Relaxed structures from a DFT study of Al at the coincidence interface of Ru(0001) with O-terminated α-quartz SiO2(0001)

They can include metastable forms and reference structures, such as a clean host or a free molecule. Learned potentials proposed many of the starting structures, and made any amorphous part.

A slab (AlO48Ru90Si20), relaxed in r2SCAN with the first 25 atoms held:
159
Lattice="9.4652 2.342 0 -6.7608 7.0261 0 0 0 37.14" pbc="T T F"
Si 2.09 1.326 15.209
Si 6.592 3.058 15.228
Si 3.557 6.033 15.206
Si -1.089 5.077 15.303
O 6.552 4.449 16.041
O 3.452 4.636 15.992
O 1.813 2.608 16.143
O -4.709 7.048 16.205
O 6.249 1.89 16.342
O -1.665 6.231 16.326
O 3.222 7.204 16.305
O -0.812 3.856 16.372
Ru -3.401 7.061 17.901
Ru -0.624 2.4 18.028
Ru 2.076 2.408 18.04
Ru 4.856 2.367 17.996
Ru -1.95 4.682 17.99
Ru 0.694 4.678 18.018
Ru 3.458 4.68 17.973
Ru 6.185 4.686 17.969
Ru 2.101 7.044 17.993
Ru -5.979 7.071 17.987
Ru -0.599 7.055 17.959
Ru 4.692 7.06 17.988
Ru 7.449 2.318 18.052
O -1.029 1.623 6.49
O 3.564 2.668 6.598
O -4.175 4.887 6.567
O 0.581 6.057 6.551
O -0.006 7.226 7.492
O -1.492 2.717 7.581
O 3.096 3.803 7.642
O -4.786 6.004 7.559
Si -0.615 1.425 8.041
Si 4.041 2.577 8.143
Si -3.847 4.813 8.147
Si 0.898 6.041 8.137
O 0.885 1.575 8.552
O 5.553 2.835 8.572
O -2.422 5.196 8.748
O 2.339 6.383 8.73
O 8.145 2.68 8.992
O 0.184 5.002 9.145
O 4.929 6.059 9.117
O 3.417 1.505 9.174
Si 6.69 2.537 9.671
Si 1.917 1.336 9.762
Si -1.275 4.864 9.826
Si 3.465 5.968 9.802
O -0.188 8.069 10.269
O -1.438 3.362 10.396
O 3.207 4.477 10.374
O -4.976 6.906 10.44
O 1.645 2.443 10.912
O 6.552 3.587 10.898
O -1.41 5.902 11.065
O 3.397 6.966 11.069
Si 2.36 3.739 11.547
Si -2.201 2.533 11.56
Si -0.807 7.314 11.56
Si -5.544 6.019 11.674
O 1.246 4.702 12.209
O -1.979 8.195 12.218
O 6.138 5.779 12.271
O 2.643 9.06 12.371
O -1.114 2.089 12.663
O 3.361 3.314 12.726
O -4.343 5.782 12.745
O 0.359 7.094 12.662
Si 1.146 5.859 13.339
Si -0.416 0.857 13.432
Si 4.318 2.2 13.368
Si -3.561 4.536 13.432
O 2.601 6.239 13.904
O 0.984 1.333 14.049
O 5.572 2.989 13.991
O -2.129 4.921 14.083
O 3.552 1.375 14.519
O 8.068 2.718 14.624
O 5.039 6.296 14.645
O 0.336 5.396 14.656
Ru -0.608 0.8 20.034
Ru 2.095 0.8 20.025
Ru -1.986 3.146 20.042
Ru 3.448 3.148 20.047
Ru -3.329 5.506 20.004
Ru -0.628 5.507 20.025
Ru 2.084 5.487 20.019
Ru 4.794 5.492 20.021
Ru -1.966 7.826 20.02
Ru 3.419 7.841 20.044
Ru 0.734 3.143 20.063
Ru 6.14 3.17 20.057
Ru 0.733 7.832 20.069
Ru -0.623 2.371 22.182
Ru 2.09 2.371 22.171
Ru 4.785 2.37 22.168
Ru 7.498 2.381 22.183
Ru -1.985 4.719 22.16
Ru 0.738 4.719 22.169
Ru 3.437 4.716 22.174
Ru 6.13 4.727 22.173
Ru -6.028 7.065 22.194
Ru -3.321 7.057 22.162
Ru -0.623 7.058 22.171
Ru 2.083 7.05 22.17
Ru 4.791 7.056 22.163
Ru -0.618 0.812 24.318
Ru 2.086 0.812 24.321
Ru -1.972 3.158 24.317
Ru 0.731 3.156 24.332
Ru 3.438 3.158 24.317
Ru 6.137 3.156 24.323
Ru -3.326 5.499 24.326
Ru -0.622 5.496 24.314
Ru 2.083 5.495 24.318
Ru 4.788 5.498 24.317
Ru -1.971 7.838 24.318
Ru 0.731 7.838 24.329
Ru 3.438 7.839 24.321
Ru -0.621 2.379 26.448
Ru 2.083 2.38 26.447
Ru 7.489 2.372 26.449
Ru -3.321 7.057 26.444
Ru 2.083 7.06 26.443
Ru 4.792 7.06 26.445
Ru 4.789 2.375 26.456
Ru -1.977 4.72 26.456
Ru 0.731 4.712 26.456
Ru 3.436 4.718 26.459
Ru 6.141 4.72 26.453
Ru -6.027 7.059 26.464
Ru -0.617 7.063 26.456
Ru -0.614 0.81 28.555
Ru 2.077 0.812 28.555
Ru 3.44 3.15 28.589
Ru -1.972 3.159 28.592
Ru 0.73 3.155 28.596
Ru 6.144 3.165 28.59
Ru -3.324 5.501 28.597
Ru -0.622 5.499 28.588
Ru 2.082 5.498 28.59
Ru 4.78 5.499 28.588
Ru -1.97 7.839 28.593
Ru 0.734 7.839 28.595
Ru 3.436 7.849 28.558
Ru -0.64 2.395 30.644
Ru 2.097 2.4 30.643
Ru 4.826 2.375 30.635
Ru 7.467 2.376 30.642
Ru -1.963 4.698 30.643
Ru 0.746 4.735 30.643
Ru 3.415 4.687 30.637
Ru 6.122 4.753 30.635
Ru 2.079 7.038 30.642
Ru 4.799 7.041 30.643
Ru -3.299 7.066 30.644
Ru -0.644 7.063 30.643
Al -6.029 7.063 30.795

A slab (AlO48Ru90Si20), relaxed in r2SCAN with the first 25 atoms held:
159
Lattice="9.4652 2.342 0 -6.7608 7.0261 0 0 0 37.14" pbc="T T F"
Si 2.09 1.326 15.209
Si 6.592 3.058 15.228
Si 3.557 6.033 15.206
Si -1.089 5.077 15.303
O 6.552 4.449 16.041
O 3.452 4.636 15.992
O 1.813 2.608 16.143
O -4.709 7.048 16.205
O 6.249 1.89 16.342
O -1.665 6.231 16.326
O 3.222 7.204 16.305
O -0.812 3.856 16.372
Ru -3.401 7.061 17.901
Ru -0.624 2.4 18.028
Ru 2.076 2.408 18.04
Ru 4.856 2.367 17.996
Ru -1.95 4.682 17.99
Ru 0.694 4.678 18.018
Ru 3.458 4.68 17.973
Ru 6.185 4.686 17.969
Ru 2.101 7.044 17.993
Ru -5.979 7.071 17.987
Ru -0.599 7.055 17.959
Ru 4.692 7.06 17.988
Ru 7.449 2.318 18.052
O -1.027 1.627 6.495
O 3.567 2.669 6.602
O -4.173 4.884 6.57
O 0.579 6.058 6.559
O 0 7.234 7.498
O -1.488 2.719 7.588
O 3.099 3.803 7.646
O -4.78 6.006 7.56
Si -0.61 1.426 8.045
Si 4.045 2.577 8.146
Si 0.902 6.047 8.143
Si -3.842 4.815 8.15
O 0.89 1.575 8.555
O 5.557 2.838 8.574
O -2.415 5.199 8.747
O 2.347 6.386 8.729
O 8.15 2.68 8.997
O 4.936 6.065 9.124
O 3.423 1.505 9.178
O 0.189 5.013 9.158
Si 6.694 2.539 9.674
Si 1.923 1.337 9.765
Si -1.273 4.869 9.831
Si 3.47 5.971 9.805
O -0.187 8.07 10.272
O -1.435 3.366 10.4
O 3.211 4.479 10.376
O -4.972 6.906 10.442
O 1.65 2.444 10.915
O 6.557 3.59 10.9
O -1.416 5.906 11.07
O 3.397 6.967 11.072
Si 2.361 3.743 11.548
Si -2.2 2.537 11.562
Si -0.809 7.318 11.563
Si -5.543 6.022 11.675
O 1.245 4.707 12.206
O -1.982 8.203 12.215
O 6.136 5.783 12.269
O 2.642 9.066 12.368
O -1.115 2.094 12.668
O 3.36 3.321 12.731
O -4.345 5.786 12.749
O 0.355 7.097 12.666
Si 1.145 5.861 13.339
Si -0.417 0.86 13.432
Si 4.316 2.204 13.368
Si -3.562 4.538 13.433
O 2.6 6.24 13.905
O 0.984 1.334 14.049
O 5.572 2.991 13.991
O -2.129 4.922 14.083
O 3.552 1.376 14.518
O 8.068 2.717 14.623
O 5.04 6.295 14.646
O 0.336 5.394 14.655
Ru -0.611 0.801 20.038
Ru 2.095 0.802 20.026
Ru -1.987 3.144 20.039
Ru 3.447 3.147 20.048
Ru -3.328 5.504 20.004
Ru -0.628 5.506 20.025
Ru 2.084 5.487 20.021
Ru 4.795 5.491 20.022
Ru -1.968 7.826 20.019
Ru 3.419 7.838 20.048
Ru 0.735 3.142 20.062
Ru 6.14 3.17 20.055
Ru 0.733 7.83 20.067
Ru -0.624 2.369 22.188
Ru 2.088 2.369 22.183
Ru 4.782 2.37 22.169
Ru 7.498 2.381 22.189
Ru -1.986 4.719 22.157
Ru 0.74 4.72 22.166
Ru 3.438 4.716 22.178
Ru 6.132 4.722 22.185
Ru -6.029 7.064 22.182
Ru -3.318 7.057 22.163
Ru -0.624 7.055 22.167
Ru 2.083 7.051 22.182
Ru 4.791 7.052 22.165
Ru -0.618 0.813 24.346
Ru 2.092 0.811 24.32
Ru -1.976 3.158 24.317
Ru 0.734 3.159 24.32
Ru 3.435 3.155 24.321
Ru 6.134 3.154 24.322
Ru -3.328 5.499 24.312
Ru -0.623 5.494 24.31
Ru 2.084 5.497 24.323
Ru 4.788 5.498 24.321
Ru -1.972 7.836 24.317
Ru 0.729 7.832 24.316
Ru 3.439 7.832 24.32
Ru -0.62 2.373 26.433
Ru 7.492 2.375 26.433
Ru 0.727 4.717 26.448
Ru -6.029 7.058 26.433
Ru 4.789 7.062 26.45
Ru 2.084 2.374 26.455
Ru 4.79 2.371 26.45
Ru -1.971 4.721 26.454
Ru 3.437 4.716 26.456
Ru 6.141 4.717 26.452
Ru -3.321 7.054 26.456
Ru -0.624 7.057 26.453
Ru 2.085 7.059 26.453
Al -0.62 0.813 28.6
Ru 2.101 0.82 28.598
Ru -1.986 3.166 28.597
Ru 0.747 3.161 28.595
Ru 3.456 3.154 28.594
Ru 6.129 3.166 28.595
Ru -3.318 5.487 28.604
Ru -0.615 5.507 28.602
Ru 2.073 5.481 28.592
Ru 4.78 5.514 28.593
Ru -1.983 7.839 28.604
Ru 0.729 7.822 28.598
Ru 3.434 7.824 28.596
Ru 2.101 2.387 30.627
Ru 4.803 2.383 30.649
Ru -1.956 4.7 30.647
Ru 0.731 4.7 30.649
Ru 6.122 4.727 30.626
Ru 2.086 7.038 30.625
Ru -3.347 7.055 30.647
Ru -0.614 7.082 30.647
Ru 4.774 7.067 30.65
Ru -0.619 2.389 30.652
Ru 7.48 2.369 30.652
Ru 3.436 4.718 30.652
Ru -6.016 7.051 30.652

A slab (AlO48Ru91Si20), relaxed in r2SCAN with the first 25 atoms held:
160
Lattice="9.4652 2.342 0 -6.7608 7.0261 0 0 0 37.14" pbc="T T F"
Si 2.09 1.326 15.209
Si 6.592 3.058 15.228
Si 3.557 6.033 15.206
Si -1.089 5.077 15.303
O 6.552 4.449 16.041
O 3.452 4.636 15.992
O 1.813 2.608 16.143
O -4.709 7.048 16.205
O 6.249 1.89 16.342
O -1.665 6.231 16.326
O 3.222 7.204 16.305
O -0.812 3.856 16.372
Ru -3.401 7.061 17.901
Ru -0.624 2.4 18.028
Ru 2.076 2.408 18.04
Ru 4.856 2.367 17.996
Ru -1.95 4.682 17.99
Ru 0.694 4.678 18.018
Ru 3.458 4.68 17.973
Ru 6.185 4.686 17.969
Ru 2.101 7.044 17.993
Ru -5.979 7.071 17.987
Ru -0.599 7.055 17.959
Ru 4.692 7.06 17.988
Ru 7.449 2.318 18.052
O -1.027 1.632 6.493
O 3.563 2.668 6.601
O -4.174 4.886 6.569
O 0.579 6.057 6.556
O -0.003 7.231 7.495
O -1.492 2.722 7.586
O 3.098 3.803 7.645
O -4.784 6.005 7.56
Si -0.613 1.43 8.044
Si 4.042 2.576 8.145
Si -3.845 4.815 8.149
Si 0.899 6.044 8.141
O 0.885 1.58 8.557
O 5.554 2.833 8.573
O -2.42 5.2 8.749
O 2.343 6.383 8.73
O 8.146 2.682 8.991
O 4.933 6.062 9.12
O 3.418 1.505 9.177
O 0.185 5.01 9.153
Si 6.692 2.539 9.672
Si 1.919 1.338 9.765
Si -1.275 4.869 9.83
Si 3.468 5.969 9.803
O -0.183 8.071 10.274
O -1.437 3.367 10.4
O 3.211 4.477 10.376
O -4.977 6.908 10.442
O 1.649 2.445 10.917
O 6.554 3.591 10.896
O -1.414 5.908 11.068
O 3.397 6.966 11.07
Si 2.36 3.743 11.549
Si -2.201 2.536 11.561
Si -0.809 7.32 11.563
Si -5.544 6.021 11.675
O 1.245 4.71 12.205
O -1.982 8.206 12.213
O 6.137 5.78 12.272
O 2.642 9.061 12.372
O -1.114 2.09 12.664
O 3.357 3.322 12.734
O -4.343 5.784 12.747
O 0.352 7.098 12.67
Si 1.144 5.862 13.34
Si -0.417 0.858 13.432
Si 4.316 2.205 13.368
Si -3.562 4.538 13.433
O 2.6 6.241 13.905
O 0.983 1.334 14.05
O 5.572 2.991 13.992
O -2.129 4.923 14.083
O 3.551 1.375 14.518
O 8.068 2.717 14.624
O 5.039 6.296 14.646
O 0.337 5.392 14.656
Ru -0.611 0.801 20.035
Ru 2.094 0.801 20.028
Ru -1.986 3.145 20.041
Ru 3.447 3.147 20.046
Ru -3.329 5.505 20.004
Ru -0.628 5.507 20.025
Ru 2.084 5.488 20.018
Ru 4.793 5.493 20.019
Ru -1.967 7.826 20.02
Ru 3.419 7.84 20.045
Ru 0.734 3.144 20.063
Ru 6.139 3.17 20.056
Ru 0.732 7.831 20.069
Ru -0.624 2.371 22.184
Ru 2.09 2.372 22.173
Ru 4.783 2.371 22.169
Ru 7.498 2.382 22.184
Ru -1.986 4.718 22.159
Ru 0.737 4.721 22.168
Ru 3.437 4.717 22.174
Ru 6.129 4.727 22.176
Ru 2.083 7.049 22.176
Ru -6.029 7.064 22.182
Ru -3.321 7.058 22.164
Ru -0.624 7.057 22.17
Ru 4.788 7.055 22.17
Ru -0.62 0.813 24.32
Ru 2.085 0.81 24.324
Ru -1.973 3.157 24.316
Ru 0.729 3.156 24.319
Ru 3.435 3.157 24.315
Ru 6.138 3.155 24.321
Ru -3.328 5.5 24.316
Ru -0.623 5.496 24.31
Ru 2.084 5.496 24.321
Ru 4.785 5.501 24.319
Ru -1.975 7.837 24.317
Ru 0.73 7.84 24.319
Ru 3.435 7.838 24.327
Ru 4.788 2.376 26.447
Ru -1.972 4.718 26.449
Ru 0.727 4.718 26.45
Ru 6.14 4.716 26.449
Ru -3.325 7.06 26.448
Ru -0.625 7.06 26.448
Ru -0.622 2.378 26.455
Ru 2.085 2.379 26.451
Ru 7.49 2.374 26.452
Ru 3.436 4.717 26.452
Ru -6.03 7.056 26.464
Ru 2.087 7.062 26.46
Ru 4.782 7.062 26.462
Ru -0.631 0.814 28.582
Ru 2.09 0.82 28.581
Ru -1.975 3.161 28.587
Ru 0.728 3.156 28.588
Ru 3.438 3.158 28.599
Ru 6.138 3.154 28.599
Ru -3.322 5.507 28.583
Ru -0.62 5.498 28.587
Ru 2.087 5.492 28.581
Ru 4.787 5.49 28.581
Ru -1.976 7.843 28.601
Ru 0.722 7.845 28.582
Ru 3.435 7.84 28.606
Ru -0.628 2.37 30.635
Ru 2.077 2.382 30.637
Ru 4.787 2.378 30.641
Ru 7.484 2.378 30.642
Ru -1.977 4.729 30.634
Ru 0.74 4.716 30.634
Ru 3.436 4.714 30.643
Ru 6.144 4.721 30.638
Ru -3.323 7.065 30.641
Ru -0.624 7.057 30.637
Ru 2.006 7.02 30.661
Ru 4.862 7.015 30.664
Ru -6.029 7.15 30.663
Al 3.435 7.842 32.495
